Computed values

With DD-PBE0 on HSE06 geometries, we obtain for S on N's site next to a vacancy of Al in wurtzite AlN (P63mc) (charge 0, spin 1, about Cs symmetry, nucleus: Al with 3 N at 1.86 to 1.87 Å and 1 S at 2.25 Å, 3.83 Å from the atom with the most spin, mean of 2 alike) a quadrupole coupling eQVzz/h of ²⁷Al of 9.20 MHz and a net spin on the atom (in its Voronoi cell) of 0.010 electrons.
Calculations on Al-site Ca adjacent to Al-site Hf in α-Al2O3 (charge -1, spin 1/2, about C3 symmetry, nucleus: Al with 6 O at 1.84 to 2.01 Å, 3.52 Å from the atom with the most spin, mean of 3 alike) with r2SCAN on HSE06 geometries yield a quadrupole coupling eQVzz/h of ²⁷Al of -4.15 MHz and a net spin on the atom (in its Voronoi cell) of 0.001 electrons.